DFT results

1. interstitial C at the Σ3 (111)[1-10] symmetric tilt grain boundary in CsCl-type RuAl, 1.62 solute atoms per nm²: RPBE (remark: not checked against measurements; the solute's site lies off the boundary plane) lowest segregation energy relative to the same kind of site in bulk RuAl (negative if bound) 0.33 eV